Simulation summary

1. orthorhombic Ba<sub>2</sub>CaAlSn<sub>2</sub> (Ibam): DFT (r2SCAN) NN Al–Sn separation 2.95 Å, NN Ca–Sn separation 3.15 Å, NN Ba–Sn separation 3.48 Å